Simulation summary

[r2SCAN] Sc2NiPdGa4 [Amm2]: ε″ (interband, 0.5 eV) = 40, ε″ (interband, 0.75 eV) = 25, ε″ (interband, 1 eV) = 25, ε″ (interband, 1.25 eV) = 28, ε″ (interband, 1.5 eV) = 26, ε″ (interband, 2 eV) = 19
[r2SCAN] Np3CmO8 [R-3m]: basal-plane hole effective mass = 5.4 mₑ